Computed values

| Compound | Space group | Case | Functional | Distance from the Li atom to its nearest neighbour, Sb (charge -1) [Å] | Displacement of the Li atom from the lattice site (charge -1) [Å] | Distance from the Li atom to its nearest neighbour, Sb (charge -2) [Å] | Displacement of the Li atom from the lattice site (charge -2) [Å] |
|---|---|---|---|---|---|---|---|
| GaAlSb₂ | P-4m2 | substitutional Li impurity at the Al site (Li(Al)), an ordered alloy | DD-RSH-CAM | 2.58 | 0.01 | 2.57 | 0.03 |